Formula & Symmetry & Theory & Average DOS within approximately ±0.4 eV of the Fermi level [states/eV per atom] \\
\hline
La₄Ni₃Sb₈ & P4̄m2 & r2SCAN meta-GGA & 0.586 \\
Ga₃LaRu₂ & P6/mmm & r²SCAN+SOC & 0.751 \\